First-principles data

compound  symmetry  system  theory  remark  result
hexagonal SnTi3  -  -  PET-OMat-S (machine-learned potential)  -  formation energy -0.31 eV atom⁻¹
SnAlCr4C2  P-6m2  +2.4% (0001) biaxial strain, out-of-plane dimension fixed  DFT-PBE  -  D(E) averaged from about 0.2 eV below to about 0.2 eV above EF 0.725 states/eV per atom; DOS spin polarization near EF 22.38 %; largest local magnetic moment (spin contribution) 1.373 Bohr magnetons
ordered In0.5Ga0.5Se  -  2D sheet  DFT-r2SCAN  -  calculated min. direct gap 1.899 eV
Hf2SrBaO6  Fm-3m  lattice parameters set to BaSrTi2O6 values  HSE03  -  calculated min. direct gap 5.177 eV
Ni2HfCaC2  P-4m2  -3% (001) biaxial strain, out-of-plane dimension fixed  DFT-PBE  -  D(E) averaged from about 0.2 eV below to about 0.2 eV above EF 0.421 states/eV per atom; strain energy 35.44 meV atom⁻¹; mean biaxial stress (tension positive) -13.77 GPa
V2TiHfO8  Pm  (001) biaxial strain, ε = -2%  DFT-PBEsol  -  mean atomic volume 16.4 Å3/atom
In4Se3S  P3m1  +2.4% biaxial strain in the (0001) plane  PBE+D3(BJ)  -  lattice parameter a 4.095 Å; lattice parameter c 16.12 Å; crystal density 5.165 g/cm³; mean nearest-neighbor separation 2.652 Å; shortest Se nearest-neighbour distance 2.672 Å; d_max from Se to its first coordination shell 2.675 Å
cubic rubidium lead triiodide  Pm-3m  -  revPBE  without LO-TO splitting  highest Γ-point phonon frequency 45 cm⁻¹